Simulation summary

When Ti2PdAl3 [R-3m, rhombohedral] is calculated with EAM (force field) (remark: doubtful: it relaxed to a cell whose proportions differ from the given one's by over 8%), the bulk modulus is 69 GPa.
When NbV2Al3 [C2/m, monoclinic] is calculated with PET-OMat-S (machine-learned potential), the bulk modulus is 143 GPa.
When ordered Ba0.25Sr0.25Ca0.5NiSi [I4mm, tetragonal] is calculated with PET-OMat-S (machine-learned potential), the bulk modulus is 35 GPa.
When Sr2CaO3 [P-3m1, trigonal] is calculated with PET-OMat-S (machine-learned potential), the bulk modulus is 89 GPa.
We ran PBEsol on MnVCo6Al4 [I4/mmm] and found that its bulk modulus is 202 GPa.
We ran LDA on Ba3S2Se [P-3m1, trigonal] and found that its bulk modulus is 49 GPa.
When MgPt6Al [P4/mmm, tetragonal] is calculated with PBEsol, the bulk modulus is 231 GPa.
When ordered Ta2.5Nb1.5Al0.5Ga0.5Ge [P1, triclinic] is calculated with PBEsol, the bulk modulus is 199 GPa.
When Ta3Ru [Fm-3m, cubic] is calculated with PET-OMAD-S (machine-learned potential), the bulk modulus is 222 GPa.
When Zr3MoSi2 [Fmm2, orthorhombic] is calculated with PBEsol, the bulk modulus is 157 GPa.
We ran PBEsol on ordered Cd0.75Hg0.25Se0.5S0.25Te0.25 [Cm, monoclinic] and found that its bulk modulus is 49 GPa.
When LiZrRuAs [F-43m, cubic] is calculated with PBEsol, the bulk modulus is 154 GPa.
When Ga6PSb5 [P3m1, trigonal] is calculated with PBEsol, the bulk modulus is 55 GPa.
We ran PBEsol on ScYPt2 [Amm2, orthorhombic] and found that its bulk modulus is 119 GPa.
We ran PET-OMAD-S (machine-learned potential) on ordered Ga0.5Al0.5As0.5P0.25Sb0.25 [P2, monoclinic] and found that its bulk modulus is 64 GPa.
We ran MACE-MPA-0 (machine-learned potential) on Ba3ZnO4 [R-3c] and found that its bulk modulus is 68 GPa.
We ran MACE-MPA-0 (machine-learned potential) on SrNiAuZn [R3m, rhombohedral] and found that its bulk modulus is 50 GPa.
When LaAgPt2Al2 [Cccm, orthorhombic] is calculated with PBEsol, the bulk modulus is 134 GPa.
We ran PBEsol on KSnP [R3m] and found that its bulk modulus is 31 GPa.
When Mg3Ag2Zn [Cmmm] is calculated with PET-OMat-S (machine-learned potential), the bulk modulus is 57 GPa.
When Nb3VW2 [P3m1, trigonal] is calculated with PET-MAD-S 1.6 (machine-learned potential), the bulk modulus is 160 GPa.
When ordered CsBa0.75Sr0.25Bi [I-42m, tetragonal] is calculated with PBEsol, the bulk modulus is 12 GPa.
We ran PBEsol on La2Y2O4TeSe [Amm2, orthorhombic] and found that its bulk modulus is 80 GPa.
When La2YTl3Se6 [C2/m] is calculated with SevenNet-l3i5 (machine-learned potential), the bulk modulus is 36 GPa.